With GGA-PBEsol, we obtain for BaSrC4N4S4 [C2, monoclinic] a mean nearest-neighbour (NN) distance of barium for a coordination number of 4 of 2.799 Å and a mean nearest-neighbour (NN) distance of strontium for a coordination number of 4 of 2.630 Å.

Calculations on an ultrathin sheet of BaFI with GGA-PBEsol (remark: doubtful) yield a mean nearest-neighbour (NN) distance of barium for a coordination number of 4 of 2.637 Å.

With GGA-PBEsol, we obtain for BaC2N2S2 [C2/c, monoclinic] a mean nearest-neighbour (NN) distance of barium for a coordination number of 4 of 2.792 Å.